DFT-r2SCAN run on Ag at the Σ13 (431)[-111] symmetric tilt grain boundary in bcc Mo, substituting for Mo 2.3 Å from the boundary plane, one solute atom per 1.01 nm² (remark: this method missed its lab check) finished: E_seg relative to a substitutional site in bulk Mo (negative if bound) = -0.39 eV